First-principles data

GGA-PBEsol predicts that the (100) surface of Mn3Ga2Al2 in C2/m, No. 12 (4.0 Å slab) has a magnetic moment of 1.15 Bohr magnetons per atom.
r2SCAN meta-GGA predicts that Fe5Co in P-1 has a magnetic moment of 2.51 Bohr magnetons per atom.
GGA-PBEsol predicts that the (0001) surface of Cr3Fe in R-3m, No. 166 (4.8 Å slab) has a magnetic moment of 0.21 Bohr magnetons per atom.
HSE06 hybrid DFT gives the (010) surface of Rb2P2MnS6 in P21/c (18.3 Å film) a magnetic moment of 0.45 Bohr magnetons per atom.
r2SCAN meta-GGA predicts that Co3Pt5 in P4/mmm, No. 123 has a magnetic moment of 1.01 Bohr magnetons per atom.
vdW-DF2 predicts that the (100) surface of SmCoSb2 in P4/nmm (4.3 Å film) has a magnetic moment of 1.32 Bohr magnetons per atom.
DFT-LDA gives VIr2 in I41/amd a magnetic moment of 0.00 Bohr magnetons per atom.
HSE12s predicts that a slab cut parallel to the (11-20) plane of LaFe2Si (slab thickness of about 8 Å, indexed in the ordered cell, Fe atoms nearest the surface replaced with Ni) has a magnetic moment of 0.82 Bohr magnetons per atom.
r2SCAN+rVV10 predicts that RuNi5 in Pmmn, No. 59 has a magnetic moment of 0.93 Bohr magnetons per atom.
PBEsol+SOC gives O3-CoO2 a magnetic moment of 0.28 Bohr magnetons per atom.
GGA-PBEsol gives a slab cut parallel to the (10-10) plane of Sr3PdSn3Bi2 (slab thickness of about 14 Å, indexed in the ordered cell, Sr atoms nearest the surface replaced with Eu) a magnetic moment of 0.77 Bohr magnetons per atom.
r2SCAN meta-GGA predicts that the (100) surface of CaMnRuSi2 in I-4m2, No. 119 (6.0 Å slab) has a magnetic moment of 0.72 Bohr magnetons per atom.
r2SCAN meta-GGA predicts that the (11-20) surface of CeAl2Ge2 in P-3m1, No. 164 (8.5 Å slab) (remark: doubtful) has a magnetic moment of 0.32 Bohr magnetons per atom.
DFT-LDA gives the (110) surface of TaCo8 in I4/mmm, No. 139 (10.6 Å slab) a magnetic moment of 1.16 Bohr magnetons per atom.
r2SCAN meta-GGA gives Fe2Ir3 in R-3m, No. 166 a magnetic moment of 1.29 Bohr magnetons per atom.
r2SCAN-L predicts that CoPd3 in P63/mmc, No. 194 has a magnetic moment of 0.77 Bohr magnetons per atom. Experiment gives CoPd3 (phase not stated) a saturation moment per atom of 0.84 μB.